Calculated properties

When GaNbO6Sr2 [No. 225] is calculated with r2SCAN+D3(BJ)-ATM, the E_f is -3.02 eV per atom. We ran LDA on LaRhGe [P-6m2] (remark: doubtful: it includes the strain energy of another functional's geometry) and found that its E_f is -0.81 eV per atom. We ran PET-OMat-S (machine-learned potential) on HfSiZr [No. 129] and found that its E_f is -0.59 eV per atom. When Al2Ga2In3P7 [No. 160] is calculated with PET-OMat-S+D3(BJ) (machine-learned potential), the E_f is -0.33 eV per atom. When RhNiP [F-43m] is calculated with RPA@r2SCAN, the E_f is -0.54 eV per atom. When AgCd5 [No. 123] is calculated with MACE-MPA-0 (machine-learned potential), the E_f is -0.01 eV per atom. When Ir2Ta [No. 63] is calculated with r2SCAN+SOC, the E_f is -0.55 eV per atom. When Al2PSb [No. 26] is calculated with LDA, the E_f is -0.37 eV per atom.